Computed values

formula, system, theory, remark, initial-state Zn 1s binding-energy shift (relative to its element's mean in the defect-free film) [eV], initial-state Zn 1s binding-energy shift (relative to the same atom without the defect) [eV]
low-density amorphous InGaZnO4 (5.53 g/cm³), "Zn atom (bonded to 4 O; 3.15 Å from the defect) at an O vacancy (charge 0; the missing O was bonded to 1 In, 1 Ga and 1 Zn; nearest metals Ga at 1.6 Å, In at 1.8 Å, Zn at 1.9 Å, Zn at 3.1 Å and Zn at 3.1 Å)", r2SCAN meta-GGA, not checked against measurements; a learned potential made the glass; includes a lasting rearrangement of the glass; with the core hole its sign may differ, 0.13, -0.20